hexagonal Y4GaC2S [P-6m2, hexagonal] by r²SCAN -> site moments (Ga) 0.08 μB
rhombohedral Li2AgNp3S8 [R3m, rhombohedral] by r²SCAN -> site moments (Ag) -0.04 μB
monoclinic CsEuAsS3 [P21/c, monoclinic] by r2SCAN+rVV10 -> site moments (Eu) 6.82 μB
Ba2SrAlSi2 [Ibam] by r²SCAN -> site moments (Ba) 0.08 μB, site moments (Sr) 0.06 μB
Nb4Cr3Ru [Pmmm] by r²SCAN -> site moments (Ru) 0.06 μB
monoclinic Sr6IrZn2 [P21/c, monoclinic] by r²SCAN -> site moments (Ir) 0.04 μB, site moments (Zn) 0.07 μB
C24H22CuN4O10S2 [P-1] by r2SCAN+rVV10 -> site moments (Cu) 0.69 μB
Ba2AcMoO6 [P21/c] by r2SCAN+U -> site moments (Mo) 0.54 μB
cubic MnAgAuAl [F-43m, cubic] by r²SCAN -> site moments (Mn) 4.11 μB, site moments (Au) 0.04 μB, site moments (Al) -0.07 μB
trigonal EuSnSbO6 [P312, trigonal] by r²SCAN -> site moments (Eu) 5.97 μB
tetragonal Ni9GaAl2 [P4/mmm, tetragonal] by r²SCAN -> site moments (Al) -0.03 μB
cubic Cs2KRuF6 [Fm-3m, cubic] by r²SCAN -> site moments (Ru) 0.64 μB
MnRh5Al4 [P4/mmm] by r²SCAN -> site moments (Mn) 3.99 μB
tetragonal Ba5Cu2Ga [I4/mcm, tetragonal] by r²SCAN -> site moments (Ga) -0.08 μB
rhombohedral Li3Np3RuS8 [R-3m, rhombohedral] by r²SCAN -> site moments (Np) 3.36 μB, site moments (Ru) -0.60 μB
CsNaMnCl6 [P312] by r2SCAN+U+rVV10 -> site moments (Mn) 3.15 μB, site moments (Cl) -0.05 μB
Co2AsTe [P-6m2] by r²SCAN -> site moments (Co) 1.41 μB, site moments (As) -0.12 μB, site moments (Te) -0.05 μB
monoclinic Fe2Ni3Pd2 [C2/m, monoclinic] by r²SCAN -> site moments (Fe) 3.21 μB, site moments (Pd) 0.31 μB
RhPd3Pt2 [P4/mmm] by r²SCAN -> site moments (Rh) 1.22 μB, site moments (Pt) 0.27 μB
Fr2NaRuF6 [Fm-3m] by r²SCAN -> site moments (Ru) 0.64 μB
Ba2CuIr3O12 [P-1] by r2SCAN+U -> site moments (Cu) -0.11 μB
triclinic YMo2Fe5Co5 [P-1, triclinic] by r²SCAN -> site moments (Y) -0.25 μB, site moments (Mo) -0.19 μB
monoclinic Am2(CN2)Cl2 [C2/m, monoclinic] by r²SCAN -> site moments (Am) 6.29 μB
monoclinic Cr3Se2S2 [C2/m, monoclinic] by r²SCAN -> site moments (Se) -0.12 μB, site moments (S) -0.10 μB
monoclinic Rb2KVCl6 [C2/m, monoclinic] by r2SCAN+U+rVV10 -> site moments (V) 1.75 μB
SrPuO3 [Pnma] by r²SCAN -> site moments (Pu) 3.58 μB
C14H26CuO20S2 [P-1] by r2SCAN+rVV10 -> site moments (Cu) 0.75 μB
tetragonal Cs2KCr2Br7 [I4/mmm, tetragonal] by r2SCAN+U+rVV10 -> site moments (Cr) 3.68 μB
orthorhombic LiMgPtO4 [Imma, orthorhombic] by r²SCAN -> site moments (Pt) 0.29 μB
tetragonal Fe2Ni5Cu [I4/mmm, tetragonal] by r²SCAN -> site moments (Fe) 3.19 μB, site moments (Cu) 0.06 μB
monoclinic Cs2UBr5F [Cm, monoclinic] by r2SCAN+U -> site moments (U) 1.61 μB, site moments (F) -0.03 μB
tetragonal V2CrPt9 [P4/mmm, tetragonal] by r²SCAN -> site moments (V) 1.50 μB, site moments (Cr) 3.29 μB